Computed values

Crystal  Space group  System  Functional  Remark  Result
cubic InP  No. 216  Ca at an interstitial site, minimum-energy geometry along the jump path  DFT (r2SCAN)  a rival form or path lies close; this method missed its lab check  one third of the trace of the isotropic elastic dipole tensor, Tr(P)/3, in the +2 charge state with the Fermi energy at the valence-band edge (positive if the defect expands the lattice) 12.8 eV
zinc blende GaP  No. 216  Tc dopant on a Ga site, energetically preferred configuration in each charge state  hybrid DFT (HSE06)  not checked against measurements  triply degenerate eigenvalue of the elastic dipole tensor (q = 0, > 0 for dilatation of the crystal) -1.5 eV